Simulation summary

| crystal | system | functional | remark | mean energy of reaction per molecule [eV] | reaction energy for returning the most weakly bound molecule to the layer [eV] |
|---|---|---|---|---|---|
| amorphous Si3N4 with 4.3 NH2 and 4.3 NH per nm² | full inhibitor layer of pinacolborane (bound by HBpin + H* → BC6H12O2* + H2), 1.16 nm² cell, 1.7 molecules per nm² | rev-vdW-DF2//r2SCAN+rVV10 | r2SCAN+rVV10 missed its lab check on layers' densities and losses; one patch of a glass that a learned potential made; the slab has a lower form | -1.19 | -1.21 |